First-principles data

LiMn2Ge (space group P4/nmm) by r²SCAN => formation energy from the elements -0.17 eV/atom
Mn2Fe3F15 (space group C2) by r2SCAN+U => formation energy from the elements -2.69 eV/atom
LiMg3Mn2Te6 (space group P1) by r²SCAN => formation energy from the elements -0.80 eV/atom
AlWReO8 (space group P3m1) by r2SCAN+rVV10 => formation energy from the elements -2.27 eV/atom
CsLiSe (space group P4/nmm) by HSEsol => formation energy from the elements -1.33 eV/atom
cesium hexabromotitanate (space group Fm-3m) by rev-vdW-DF2 => formation energy from the elements -1.59 eV/atom; vs measured: formation enthalpy -1553 kJ/mol
palladium monoxide (space group Fm-3m) by r²SCAN => formation energy from the elements -0.17 eV/atom; vs measured: PdO (P42/mmc): formation enthalpy -27.6 kcal/mol (298 K)
BaZn6Al2 (space group R-3m) by r²SCAN => formation energy from the elements -0.14 eV/atom
MgFe2O4 (space group Fd-3m) by r2SCAN+U => formation energy from the elements -2.07 eV/atom; vs measured: formation enthalpy -1427 kJ/mol (magnesioferrite, inverse spinel, 298 K)
Pd2CrO5 (space group C2/m) by r²SCAN => formation energy from the elements -1.05 eV/atom
Ti7In (space group P-6m2) by r²SCAN => formation energy from the elements -0.05 eV/atom
BaMo3O3N2 (space group P-4m2) by r²SCAN => formation energy from the elements -1.66 eV/atom
HfTi2N3Br3 (space group Pmmn) by GGA-PBE => formation energy from the elements -1.46 eV/atom
Li3Ca2Cu2As3 (space group P63/mmc) by r2SCAN+rVV10 => formation energy from the elements -0.87 eV/atom
Ca3Bi2Br6 (space group R-3m) by vdW-DF-cx => formation energy from the elements -1.68 eV/atom
dihafnium sulfide (space group P63/mmc) by r²SCAN => formation energy from the elements -1.18 eV/atom
cadmium(II) fluoride (space group P-62m) by HSE => formation energy from the elements -2.25 eV/atom; vs measured: CdF2 (fluorite (C1), Fm-3m): formation enthalpy -689.7 kJ/mol (298 K)
Y4Ni2Ge3Si3 (space group P6/mmm) by r²SCAN => formation energy from the elements -0.85 eV/atom
AgAsO3 (space group C2/m) by r²SCAN => formation energy from the elements -0.95 eV/atom
MgRhB (space group F-43m) by r²SCAN => formation energy from the elements 0.38 eV/atom
LaMgBi (space group I4/mmm) by r²SCAN => formation energy from the elements -0.78 eV/atom
MnTi4N5 (space group R-3m) by r²SCAN => formation energy from the elements -1.65 eV/atom
TiPdAs (space group P-62m) by r2SCAN+rVV10 => formation energy from the elements -0.80 eV/atom
cuprous iodide (space group P4/nmm) by r2SCAN+D3 => formation energy from the elements -0.14 eV/atom; vs measured: CuI (marshite, F-43m): formation enthalpy -67.8 kJ/mol (298 K)
NiCoPt2O6 (space group R3) by r2SCAN+U => formation energy from the elements -0.93 eV/atom
AgBiOTe (space group P4/nmm) by r2SCAN+rVV10 => formation energy from the elements -0.66 eV/atom
C5H2NBrCl4 (space group P1) by r2SCAN+rVV10 => formation energy from the elements -0.04 eV/atom
C15 CeNi2 by GGA-PBE => formation energy from the elements -0.37 eV/atom
InO(OH) (space group P213) by r²SCAN => formation energy from the elements -1.54 eV/atom
GaTeCl (space group P3m1) by r2SCAN+D4 => formation energy from the elements -0.84 eV/atom
spinel mercury chromite by r²SCAN => formation energy from the elements -1.84 eV/atom
calcium hydride iodide (space group P4/nmm) by r2SCAN+rVV10 => formation energy from the elements -1.30 eV/atom